DFT results

We ran r2SCAN meta-GGA on orthorhombic MgPtZn [Cmcm] and found that its Re εr at 633 nm wavelength is -14 and its imaginary part of the dielectric function at 633 nm is 11.
When rhombohedral C21H21ClO3Sn [R3] is calculated with r2SCAN+rVV10, the in-plane (ab) electron effective mass is 1.8 m_e and the c-axis electron effective mass is 0.92 m_e.
When triclinic KBa2MnCl8 [P-1] is calculated with r2SCAN+U+rVV10, the Vzz at the K nucleus is -3.31 ×10²¹ V/m², the quadrupole asymmetry parameter for potassium is 0.54, the K NQCC (absolute value) is 4.83 MHz, the highest NQR transition frequency for K is 2.53 MHz, the Vzz at the Ba nucleus is -6.99 ×10²¹ V/m² and the quadrupole asymmetry parameter for barium is 0.79.
We ran r2SCAN+rVV10 on orthorhombic BaSr3Pt [Cmc21] and found that its average atomic basin volume of barium from Bader analysis is 47.8 Å³, its average atomic basin volume of strontium from Bader analysis is 42.4 Å³ and its average atomic basin volume of platinum from Bader analysis is 58.4 Å³.